Calculated properties

formula, symmetry, theory, result
Si2CN, "Pnnm, orthorhombic", r2SCAN, ρ_calc 3.08 g/cc; formation energy ΔEcp relative to the most competing phases 167 meV per atom; atomization energy per atom 5.98 eV per atom
TaNi2, "Fddd, orthorhombic", PBE, ρ_calc 12.43 g/cc; formation energy ΔEcp relative to the most competing phases 77 meV per atom; atomization energy per atom 6.15 eV per atom; density of states at the Fermi energy 0.73 per eV per atom